1. Ruddlesden-Popper Sr4Ti3O10 with 2 Ca for Sr in 2 formula units, lowest arrangement found, stress-free, space group Pc: r²SCAN+rVV10 (remark: not checked against measurements; the Ruddlesden-Popper cell can't hold tilts that may lower it) mean bond length of Ca 2.455 Å, shortest bond of Ca 2.349 Å, effective coordination number of Ca 6.5, largest displacement of Ca from its ideal site 0.19 Å, mean bond length of Sr 2.692 Å, shortest bond of Sr 2.385 Å